Computed values

compound; functional; electronic permittivity; refractive index; birefringence; reflectance below the gap; electronic polarisability [Å³ per formula unit]
cubic perovskite lithium barium hydride; DFT-HSE06; 4.46; 2.11; 0.000; 0.128; 8.18